We ran DFT-r2SCAN on RuCu<sub>4</sub> in R-3m (on the lattice of NiCu4) and found that its density of states N(E) averaged over approximately E<sub>F</sub> ± 0.2 eV is 0.584 states/eV per atom.

When TiHfCSi in R3m (at 6 GPa) is calculated with LAK, the density of states N(E) averaged over approximately E<sub>F</sub> ± 0.2 eV is 0.346 states/eV per atom and the avg. Fermi velocity v<sub>F</sub> is 5.588 10⁵ m/s.

When PtPdGeSi in Pm is calculated with DFT-PBE, the density of states N(E) averaged over approximately E<sub>F</sub> ± 0.2 eV is 0.265 states/eV per atom.

When PtTiSi in F-43m is calculated with optB88-vdW (remark: doubtful), the density of states N(E) averaged over approximately E<sub>F</sub> ± 0.2 eV is 0.932 states/eV per atom and the spin polarisation near the Fermi level is 42.89 %.

When Pt2GeSi in Pmc21 (+3% biaxial strain in the (001) plane) is calculated with DFT-r2SCAN, the density of states N(E) averaged over approximately E<sub>F</sub> ± 0.2 eV is 0.271 states/eV per atom, the strain energy is 19.98 meV/atom and the average in-plane normal stress (+ tensile, − compressive) is 6.740 GPa.

We ran DFT-PBEsol on Ni<sub>3</sub>In<sub>2</sub>Sb<sub>2</sub> in C2/m (-1.5% biaxial strain in the (001) plane) and found that its density of states N(E) averaged over approximately E<sub>F</sub> ± 0.2 eV is 0.429 states/eV per atom, its strain energy is 4.169 meV/atom and its average in-plane normal stress (+ tensile, − compressive) is -2.523 GPa.

We ran SCAN on NaCl-type SnSb and found that its density of states N(E) averaged over approximately E<sub>F</sub> ± 0.2 eV is 0.437 states/eV per atom and its avg. Fermi velocity v<sub>F</sub> is 14.16 10⁵ m/s.

When LaBi in Fm-3m (on the lattice of LaSb) is calculated with DFT-PBEsol, the density of states N(E) averaged over approximately E<sub>F</sub> ± 0.2 eV is 0.164 states/eV per atom, the avg. Fermi velocity v<sub>F</sub> is 5.480 10⁵ m/s, the Hill-averaged shear modulus G<sub>H</sub> is 30.87 GPa, the Hill Young's modulus E<sub>H</sub> is 80.07 GPa, the elastic modulus C<sub>11</sub> is 167.0 GPa and the elastic modulus C<sub>12</sub> is 14.95 GPa.

We ran MS2 on LiPdIn<sub>2</sub> in Fm-3m and found that its density of states N(E) averaged over approximately E<sub>F</sub> ± 0.2 eV is 0.271 states/eV per atom and its avg. Fermi velocity v<sub>F</sub> is 10.32 10⁵ m/s.

We ran DFT-PBEsol on Cd<sub>5</sub>Ga<sub>3</sub> in Pmmm (+3% biaxial strain in the (010) plane) and found that its density of states N(E) averaged over approximately E<sub>F</sub> ± 0.2 eV is 0.351 states/eV per atom and its average in-plane normal stress (+ tensile, − compressive) is 2.040 GPa.

When rock-salt VC is calculated with rSCAN, the density of states N(E) averaged over approximately E<sub>F</sub> ± 0.2 eV is 0.541 states/eV per atom and the avg. Fermi velocity v<sub>F</sub> is 4.869 10⁵ m/s.

When HfZr4CN4 in R-3m (+4.5% uniaxial strain along [0001]) is calculated with DFT (LDA), the density of states N(E) averaged over approximately E<sub>F</sub> ± 0.2 eV is 0.283 states/eV per atom, the strain energy is 25.17 meV/atom and the σ (uniaxial, tension positive) is 15.80 GPa.

When CaBe2Ge2-type SrPt<sub>2</sub>As<sub>2</sub> is calculated with DFT-PBEsol, the density of states N(E) averaged over approximately E<sub>F</sub> ± 0.2 eV is 0.565 states/eV per atom.

We ran PBEsol+SOC on W<sub>2</sub>Ni in Fm-3m and found that its density of states N(E) averaged over approximately E<sub>F</sub> ± 0.2 eV is 1.280 states/eV per atom and its avg. Fermi velocity v<sub>F</sub> is 3.375 10⁵ m/s.

When Ge<sub>2</sub>As<sub>2</sub>O<sub>5</sub> in P-3m1 (on the lattice of Ge2Sb2O5) is calculated with DFT-r2SCAN (remark: doubtful), the density of states N(E) averaged over approximately E<sub>F</sub> ± 0.2 eV is 0.095 states/eV per atom.

When HfZrTiN3 in P3m1 (+1.5% biaxial strain in the (0001) plane) is calculated with vdW-DF2 (remark: doubtful: the k-mesh, or the interpolation on it, may be too coarse), the density of states N(E) averaged over approximately E<sub>F</sub> ± 0.2 eV is 0.358 states/eV per atom.